At the r2SCAN, from the Fermi surface level, Ag1 Cd3 (P6₃/mmc, #194) shows an average plasma frequency of 7.94 eV.

According to DFT-r2SCAN, B5 Be1 Nb1 Zr2 (Amm2, #38) has a resistivity ρ at 300 K of 9.6 μΩ cm.

According to DFT-HSE06, Mg1 O7 Pd3 (R3̄, #148) has a computed lowest direct bandgap of 3.04 eV.

According to r2SCAN+rVV10, a (101̄2)-oriented Ba1 Ca2 P2 surface (P3̄m1, #164) has a γ_surf of 0.73 J/m².

According to a learned potential, harmonic, on a structure that the potential relaxed and DFT didn't, ZnO3H4 (P1) has a frequency of the softest zone-centre optic mode with a machine-learning interatomic potential (negative when imaginary) of 59 cm-1, a MLIP highest zone-center phonon frequency without the non-analytical correction of 3813 cm-1, a lowest phonon frequency at cell-doubling wavevectors from a machine-learning potential (negative if imaginary) of 34 cm-1, a phonon ω_max (MLIP) of 3816 cm-1, an average phonon frequency from a machine-learning interatomic potential of 1034 cm-1 and an ω_upper/ω_lower of the lowest phonon gap (MLIP, 1 if none) of 1.08.

According to Boltzmann equation in r2SCAN, with Y's mass set to 45, Y2Sc4O9 (P63cm) (temperature: 300, mass of: Y, mass: 45.0) has a directionally averaged κ_L at 300 K from the r2SCAN phonon BTE with one element's mass altered of 8.40 W m-1 K-1, a phonon thermal conductivity κ_ph in the highest-κ direction at 300 K, from the Boltzmann equation with r2SCAN and a modified mass for one element of 8.75 W m-1 K-1, a minimum over directions of the lattice thermal conductivity κ_l at 300 K from r2SCAN Boltzmann transport with mass substitution on one element of 7.70 W m-1 K-1, a lattice thermal conductivity anisotropy κ_max/κ_min at 300 K with one element's mass changed (BTE, r2SCAN) of 1.14, a r2SCAN BTE isotope-pure κ_ph at T = 300 K, averaged over directions, with one element assigned a different mass of 8.40 W m-1 K-1 and an average phonon linewidth-to-frequency ratio at 300 K from the r2SCAN Boltzmann transport equation with the mass of one element modified of 1.84 %.

According to r2SCAN+rVV10, Bi2 S4 Sn1 (R3̄m, #166) has an enthalpy of formation of -0.42 eV/atom.

At the r2SCAN+rVV10 level, Ge1 In1 Na1 Se4 (I4̄, #82) shows an atomic volume of 27.5 Å^3/atom.

At the Boltzmann equation in r2SCAN+U level, O6 Ta2 V1 (P4₂/mnm, #136) (temperature: 300, grain: 50) shows a mean relative phonon linewidth at 300 K (BTE, r2SCAN+U) of 1.99 % and a relative contribution of phonon coherences to the lattice thermal conductivity at 300 K (BTE, r2SCAN+U) of 5.23 %.

At the phonons at Γ and the response to a field (r2SCAN+rVV10) level, delafossite silver aluminium oxide (R3̄m, #166) (temperature: 300, carriers: electrons, doping: 19) shows a zero-frequency dielectric constant ε(0) given to AMSET of 10.0 and an effective polar optical phonon energy ħω_po of 56 meV.

At the r2SCAN+rVV10 level, In2 Pt1 Se4 (I4/m, #87) shows an enthalpy of formation of -0.57 eV/atom.

At the derived from AMSET without the carriers' screening of phonons (r2SCAN's bands fitted to HSE06's, with spin-orbit coupling), and from the phonons' Boltzmann equation (r2SCAN+U) level, double perovskite Ba₂ZnMoO₆ (temperature: 300) shows a ZT_max (n-type, T = 900 K, κ_ph scaled from 300 K) of 0.21.

According to DFT-HSE06, ZnPdO3 (R-3) has a computed energy band gap of 2.79 eV.

At the fully quasi-harmonic phonons in HSE06 (with r2SCAN's k-mesh correction) level, Mg4 N12 O1 P6 (I4̄3m, #217) shows a directionally averaged coefficient of linear thermal expansion at 300 K from HSE06 within the full quasiharmonic approximation of 3.3 ppm/°C.

According to DFT-r2SCAN, Bi3O3S (P-31m) has an elastic shear modulus of 24 GPa and a Young's modulus of elasticity of 67 GPa.

According to DFT-r2SCAN, the (111) surface of half-Heusler MgAuSn (F-43m) has a γ_surf of 0.85 J/m².